Calculations on a Hf atom (in C11H24HfN3, which has no bond to the surface; bonded to 3 N and 5 C) of reacted HfCp(NMe2)3 (turned into C11H24HfN3 (with H from the slab, with no bond to the surface)) on TiN(111), with a full layer of O in the places of the next N, and H on one O in three (coverage 0.62 per nm²) with r2SCAN ΔSCF on r2SCAN+rVV10 geometries (remark: not checked against measurements; an idealized termination; other products may be lower; less sure for a transition metal in a compound) yield an initial-state part of the Hf 4f7/2 shift (relative to Hf bonded to 3 N and 5 C in gaseous HfCp(NMe2)3, after adding the adsorbate-free surface's work function) of 2.08 eV.